DFT results

| Compound | Space group | Case | Theory | Result |
|---|---|---|---|---|
| CaBe2Ge2-type YIr2Si2 | - | - | vdW-DF-C09 | density of states within about 0.2 eV of the Fermi level 0.505 states/eV per atom |
| hexagonal UReB3 | P6_3/mmc, #194 | uniaxial [11-20] strain of +0.8% | GGA-PBEsol | density of states within about 0.2 eV of the Fermi level 0.707 states/eV per atom; energy relative to the unstrained cell 1.239 meV/atom; uniaxial stress, positive in tension 4.187 GPa |
| CaAuGa6 | P4/mmm | at 5 GPa | LDA (VWN) | density of states within about 0.2 eV of the Fermi level 0.246 states/eV per atom |
| tetragonal USbS | I4/mmm, #139 | - | HSE | density of states within about 0.2 eV of the Fermi level 0.572 states/eV per atom; spin polarisation near the Fermi level 53.08 %; largest spin moment on one atom 2.224 μB |